Computed values

Compound	System	Functional	Remark	Segregation energy relative to a substitutional site in bulk Cu (negative = favorable segregation) [eV]
Mg-doped Σ11 (332)[1-10] symmetric tilt grain boundary in fcc Cu	solute on the Cu site 3.3 Å away from the interface plane, boundary area of 1.20 nm² per solute atom	r²SCAN	this method missed its lab check	-0.07